Within r²SCAN+rVV10, a (100)-oriented surface of CsNO₃ [Pnma, orthorhombic] is found to have a surface energy per unit area of 0.3 J m⁻².

Within DFT (r2SCAN), a (101̄0)-oriented surface of Ir₂SrP₂ [P3₂21, trigonal] (remark: may be polar) is found to have a surface energy per unit area of 1.3 J m⁻².

Within r²SCAN+rVV10, a (100)-oriented surface of Ga₆NiFe [Pmn2₁, orthorhombic] is found to have a surface energy per unit area of 1.3 J m⁻².

Within DFT (r2SCAN), a (101̄0)-oriented surface of wurtzite AgI is found to have a surface energy per unit area of 0.1 J m⁻².

The (110) surface of BaBeH2F2 [Pnma] was studied in DFT (r2SCAN), where its surface energy per unit area equals 0.5 J m⁻².

Within DFT (r2SCAN), a (112̄0)-oriented surface of CrIn₂₈Mg₃N₃₂ [P3m1, trigonal] (without spin polarization) is found to have a surface energy per unit area of 1.6 J m⁻².

Within r²SCAN+rVV10, a (201)-oriented surface of OsRe₁₆WAs₄₂ [Cm, monoclinic] is found to have a surface energy per unit area of 1.4 J m⁻².

Within DFT (r2SCAN), a (101̄1)-oriented surface of TiHgO₃ [R3̄c, rhombohedral] is found to have a surface energy per unit area of 0.8 J m⁻².

A (210)-oriented surface of MgBaH₃F [Pnma, orthorhombic] was studied in DFT (r2SCAN), where its surface energy per unit area equals 0.2 J m⁻².

The (111) surface of CoNi7 [Fm-3m] was studied in DFT (r2SCAN), where its surface energy per unit area equals 2.1 J m⁻².

A (321)-oriented surface of Al₄CuNi₃ [Im3̄m, cubic] (without spin polarization) was studied in DFT (r2SCAN), where its surface energy per unit area equals 1.9 J m⁻².

Within DFT (r2SCAN), a (101)-oriented surface of RhNi₂Y₃As₃ [Cmcm, orthorhombic] (without spin polarization) is found to have a surface energy per unit area of 1.4 J m⁻².

Within DFT (r2SCAN), a (100)-oriented surface of B20 SnRh is found to have a surface energy per unit area of 1.1 J m⁻².

A (202̄1)-oriented surface of Tc₂Mo₂C₃ [P6̄m2, hexagonal] was studied in DFT (r2SCAN), where its surface energy per unit area equals 3.3 J m⁻².

Within DFT (r2SCAN), a (0001)-oriented surface of WTl₂O₄ [P3̄m1, trigonal] (remark: may be polar) is found to have a surface energy per unit area of 0.4 J m⁻².

A (112)-oriented surface of Au₈Ag₃ [C2/m, monoclinic] was studied in DFT (r2SCAN), where its surface energy per unit area equals 1.0 J m⁻².

Within r²SCAN+rVV10, a (100)-oriented surface of Rh₂Ge₃Te₃ [Cc, monoclinic] is found to have a surface energy per unit area of 0.4 J m⁻².

Within DFT (r2SCAN), a (101̄0)-oriented surface of Co₂Ge₃ [P3̄m1, trigonal] is found to have a surface energy per unit area of 0.8 J m⁻².

Within r²SCAN+rVV10, a (001)-oriented surface of SnSi₂O₆ [P1̄, triclinic] is found to have a surface energy per unit area of 0.1 J m⁻².

A (100)-oriented surface of SiC₂H₄F₄ [P1̄, triclinic] was studied in r²SCAN+rVV10, where its surface energy per unit area equals 0.1 J m⁻².

Within DFT (r2SCAN), the (11-23) surface of Ac3AsS3 [R3c] is found to have a surface energy per unit area of 0.9 J m⁻².

Within DFT (r2SCAN), a (221)-oriented surface of SnAl₁₂Sr₈O₂₄ [Pm3̄m, cubic] (remark: may be polar) is found to have a surface energy per unit area of 1.2 J m⁻².

Within r²SCAN+rVV10, the (11-20) surface of TeF6 [R-3] is found to have a surface energy per unit area of 0.1 J m⁻².

A (0001)-oriented surface of VSbI₂ [P3̄m1, trigonal] was studied in r²SCAN+rVV10, where its surface energy per unit area equals 0.1 J m⁻².